DFT results

We ran r2SCAN meta-GGA on SrPd2P2 [I4/mmm] and found that its magnetic moment is 0.00 μB/atom.

We ran GGA-PBE on orthorhombic CaO$_{2}$H$_{2}$ [Pnma, No. 62] and found that its formation energy is -1.88 eV/atom. Experiment gives CaO2H2 (P-3m1) a formation enthalpy of -987 kJ/mol (298 K).

We ran r2SCAN meta-GGA on hexagonal rubidium manganese bromide [P6$_{3}$/mmc, No. 194] and found that its computed band gap is 3.24 eV.

When CdI2-type silicon disulfide [P$\bar{3}$m1, No. 164] is calculated with r2SCAN+rVV10, the density is 2.79 g/cm³, the energy above competing phases is 98 meV/atom and the cohesive energy is 4.31 eV/atom. When SiS2 (Ibam) is measured, the density is 2020 kg/m³ (298 K) and the cohesive energy is 4.21 eV per atom (heats of formation).

We ran HSE06 hybrid DFT on orthorhombic barium titanium sulfide [C222$_{1}$, No. 20] and found that its computed band gap is 0.58 eV. As measured, BaTiS3 (hexagonal, P63cm) has a band gap of 0.3 eV (approximate value).

When orthorhombic AlSbCl$_{8}$ [Cmcm, No. 63] is calculated with r2SCAN+D4, the density is 2.54 g/cm³ and the energy above competing phases is 28 meV/atom.

When In3AlAs2P2 [Pmc21] (gap: HSE06, wavelength: 589, thickness: 500) is calculated with r2SCAN+rVV10 with independent particles and HSE06's gap, at long wavelengths, the long-wave refractive index by independent particles is 3.03 and the long-wave birefringence by independent particles is 0.015.

When rhombohedral Ca$_{8}$Tl$_{2}$O$_{9}$ [R$\bar{3}$m, No. 166] is calculated with r2SCAN meta-GGA, the computed band gap is 2.24 eV.